First-principles data

According to r²SCAN, Zn8Te2Se5S (P3m1, trigonal) has a shear modulus of 28 GPa and an E-modulus of 74 GPa.